With RPBE//rev-vdW-DF2, we obtain for the reaction Ru(tmm)(CO)3* → Ru(tmm)(CO)2* + CO* on Ru(10-15) precovered with 11.8 H per nm² (1.69 nm² cell, tmm: trimethylenemethane) (remark: the clean surface's value is doubtful; the top lies below the separated reactants or products) a ΔEa,app (covered − clean), with gas-phase reference states of 1.57 eV.
With optB88-vdW//rev-vdW-DF2, we obtain for AlCl3* dissociating to AlCl2* + Cl* on Al/Sc-terminated Al3Sc(111) at 2.5 acac/nm² (2.03 nm² cell, acac: acetylacetonate) (remark: the same calculation in rev-vdW-DF2 missed its lab check on clean surfaces' barriers; the barrier may be too high, as the path starts above the reactants' lowest state; the clean surface's cell may differ in width) a ΔEa,app (covered − clean), with gas-phase reference states of 0.33 eV.
With rev-vdW-DF2, we obtain for the reaction CH3CH(CH3)OH* → CH3C(CH3)OH* + H* on Mo(110) precovered with 2.3 acac per nm² (1.75 nm² cell, acac: acetylacetonate) (remark: this method missed its lab check on clean surfaces' barriers; the layer has a lower arrangement that the search missed; the barrier may be too high, as the path starts above the reactants' lowest state; the clean surface's cell may differ in width) a ΔEa,app (covered − clean), with gas-phase reference states of 0.75 eV.
Calculations on the reaction Ir(MeCp)(cod)* → Ir(cyclo[C(CH2)CHCHCHCH])(cod)* + H* on Ir(111) precovered with 7.4 O per nm² (1.61 nm² cell, cod: 1,5-cyclooctadiene) with optB88-vdW//rev-vdW-DF2 (remark: the same calculation in rev-vdW-DF2 missed its lab check on clean surfaces' barriers; it binds differently on the clean surface) yield a ΔEa,app (covered − clean), with gas-phase reference states of 0.40 eV.
With rev-vdW-DF2, we obtain for the reaction Rh(cod)(Cp)* + O* → Rh(Cp)* + cyclo[CH(O)CH2CH2CHCHCH2CH2CH]* on Rh(111) precovered with 5.1 O per nm² (1.57 nm² cell, cod: 1,5-cyclooctadiene) (remark: this method missed its lab check on clean surfaces' barriers; the barrier may be too high, as the path starts above the reactants' lowest state; the clean surface's value is doubtful; only an estimate, as no saddle converged; the clean surface's cell may differ in width) a ΔEa,app (covered − clean), with gas-phase reference states of 2.54 eV.
Calculations on the reaction AlH3(N(CH3)3)* → AlH3* + N(CH3)3* on Al/Ni-terminated NiAl(110) precovered with 3.0 Me-amd per nm² (1.64 nm² cell, Me-amd: N,N'-dimethylacetamidinate) with RPBE//rev-vdW-DF2 (remark: getting through the layer probably has a higher barrier; it binds differently on the clean surface; the clean surface's cell may differ in width; the clean surface's value is doubtful) yield a ΔEa,app (covered − clean), with gas-phase reference states of 3.23 eV.
Calculations on the reaction Ti(N(CH3)2)3(Cp)* → Ti(cyclo[CCHCHCHCH])(N(CH3)2)3* + H* on Si-terminated C54-TiSi2(111) precovered with 13.2 H per nm² (1.82 nm² cell) with r2SCAN+rVV10//rev-vdW-DF2 (remark: the same calculation in rev-vdW-DF2 missed its lab check on clean surfaces' barriers; the layer has a lower arrangement that the search missed; the surface itself rearranges; counts from the reactant's rearranged layer; the top may be too high, as its layer is in a higher form than the reactant's; the search may have missed a lower arrangement of the layer; may include a further rebuilding of the surface; the clean surface was searched harder than the layer; it binds differently on the clean surface) yield a ΔEa,app (covered − clean), with gas-phase reference states of 0.62 eV.